{"formula": "GaInO4Zn", "sg": "P2/m", "case": "Mg incorporated on the Zn sublattice adjacent to Si incorporated on the Ga sublattice (MgZn–SiGa), Ga and Zn ordered in rows, charge +1, C1 symmetry, local vibrational mode: the 2nd highest of 4", "xc": "r²SCAN", "kinetic energy distribution (KED) fraction for the Si atom in the defect": 0.44, "mode kinetic energy fraction on O at 1.66 Å from the defect Si atom (higher value of 2 such neighbors)": 0.26, "proportion of the vibrational mode's kinetic energy carried by an O neighbour 1.66 Å away from the Si of the defect (lesser share of 2 such neighbours)": 0.24}